formula & symmetry & method & result \\
\hline
LaFeC$_2$ & Cc & r²SCAN & ρλ along the worst axis 512 ×10⁻¹⁶ Ω m² \\
TaMo$_3$ & P2$_1$/m & r²SCAN & ρλ along the worst axis 11.2 ×10⁻¹⁶ Ω m² \\
Co$_4$Pd$_3$ & I4/mmm & r²SCAN & ρλ along the worst axis 12.7 ×10⁻¹⁶ Ω m²; current spin polarization 39 % \\
YAu$_4$In & P4/mmm & r²SCAN & ρλ along the worst axis 13.8 ×10⁻¹⁶ Ω m² \\
Ca$_2$Rh$_5$ZnAs$_2$ & P4/mbm & r²SCAN & ρλ along the worst axis 71.3 ×10⁻¹⁶ Ω m² \\
CoPaON & P4/mmm & r²SCAN & ρλ along the worst axis 24.3 ×10⁻¹⁶ Ω m² \\
Y4Pd3 & R-3m & r²SCAN & ρλ along the worst axis 15.4 ×10⁻¹⁶ Ω m² \\
CaPd$_4$In$_3$ & P4/mmm & r²SCAN & ρλ along the worst axis 11.2 ×10⁻¹⁶ Ω m² \\
La$_4$IrSb & P2$_1$/m & r²SCAN & ρλ along the worst axis 57.2 ×10⁻¹⁶ Ω m² \\
Sc$_3$Au$_2$Zn$_7$ & R$\bar{3}$m & r²SCAN & ρλ along the worst axis 14.7 ×10⁻¹⁶ Ω m² \\
Sc$_3$Ag$_2$Zn$_3$ & P$\bar{6}$2m & r²SCAN & ρλ along the worst axis 26.0 ×10⁻¹⁶ Ω m² \\
La$_6$Bi$_2$PTe$_3$ & C2/m & r²SCAN+rVV10 & ρλ along the worst axis 54.3 ×10⁻¹⁶ Ω m² \\
Zr$_4$In$_2$CN & P$\bar{3}$m1 & r²SCAN & ρλ along the worst axis 49.0 ×10⁻¹⁶ Ω m² \\
Ba$_2$AgZn$_3$Sb$_4$ & P$\bar{4}$m2 & r²SCAN+rVV10 & ρλ along the worst axis 546 ×10⁻¹⁶ Ω m² \\
HfZr$_2$ & Pnma & r²SCAN & ρλ along the worst axis 19.6 ×10⁻¹⁶ Ω m² \\
ZrAgB & Cmcm & r²SCAN & ρλ along the worst axis 55.9 ×10⁻¹⁶ Ω m² \\